Computed values

orthorhombic LaCuP₂ (space group Fmm2)
functional: DFT (r2SCAN)
real relative permittivity (n² − k²) at 633 nm: 10
optical dielectric constant (imaginary part, 633 nm): 12

orthorhombic SrMg₅Cu₂ (space group Immm)
functional: DFT (r2SCAN)
real relative permittivity (n² − k²) at 633 nm: -16
optical dielectric constant (imaginary part, 633 nm): 12